{"compound": "Nb3Pt12Ta", "space_group": "Fmm2, orthorhombic", "method": "hybrid DFT (HSE06)", "remark": "doubtful: it includes the strain energy of another functional's geometry", "energy of mixing from TaPt3 and NbPt3 in the Pmmn structure [meV/atom]": -0.127}
{"compound": "NbCuAl2", "space_group": "P4/mmm", "system": "Pd substituting for Cu, 1 in 8", "method": "DFT (r2SCAN)", "lattice constant a [Å]": 3.983, "lattice constant c [Å]": 3.749, "mean distance from the doped site to its 12 nearest neighbours [Å]": 2.773, "change in volume per atom [%]": 0.745}
{"compound": "Sc3RhGaAl2Sn2", "space_group": "Amm2", "system": "(010) surface, 6.0 Å film", "method": "SG4", "remark": "doubtful", "density of states within about 0.2 eV of the Fermi level [states/eV per atom]": 0.646}
{"compound": "BaGa2Ni2", "space_group": "I4/mmm, tetragonal", "method": "DFT (r2SCAN)", "energy of formation [eV per atom]": -0.23}
{"compound": "IrNiO4", "space_group": "P2/c", "system": "(001) surface, 5.0 Å film", "method": "HISS", "net moment [μB per atom]": 0.17}
{"compound": "Ti2RhSi2", "space_group": "P4/mbm", "system": "(100) surface, 9.1 Å film", "method": "vdW-DF3-opt1", "work function [eV]": 4.32}
{"compound": "Bi2MnSc6", "space_group": "P-62m, hexagonal", "method": "DFT (LDA)", "density of states within about 0.4 eV of the Fermi level [states/eV per atom]": 0.868}
{"compound": "BaSe2Te", "space_group": "P4mm, tetragonal", "system": "K on the Ba site (K_{Ba}), substituted fraction x = 1/8", "method": "DFT (r2SCAN)", "density of states within about 0.4 eV of the Fermi level [states/eV per atom]": 0.251}
{"compound": "F5KNaNbO", "space_group": "P4/nmm, tetragonal", "system": "(100) face, 11.9 Å thick film", "method": "DFT (r2SCAN)", "mean distance to the nearest neighbour [Å]": 2.050, "distance between the film's outermost nuclei [Å]": 11.58, "shortest distance between two atoms [Å]": 1.724}
{"compound": "HfSi4TiW2", "space_group": "Pm, monoclinic", "system": "Sb on the Si site (Sb_{Si}) (site 1 of 4), substituted fraction x = 1/16", "method": "DFT-PBEsol", "substitution energy [eV]": 2.35}
{"compound": "Br2CoCrTe2", "space_group": "P-1, triclinic", "method": "LDA+U", "theoretical band gap [eV]": 0.00}
{"compound": "η-AuSn4", "space_group": "Ccce, orthorhombic", "system": "(001) face, 6.5 Å thick film", "method": "DFT-PBEsol", "work function [eV]": 4.06}